{"formula": "Sn2CGe", "sg": "Pmm2", "xc": "DFT (PBE)", "lowest optical phonon frequency at Γ (imaginary shown as negative) [cm^-1]": 54.79}
{"formula": "TiWAl6", "sg": "No. 65", "xc": "EAM (force field)", "remark": "doubtful: it relaxed to a cell whose proportions differ from the given one's by over 8%", "volume per atom [Å^3/atom]": 16.8}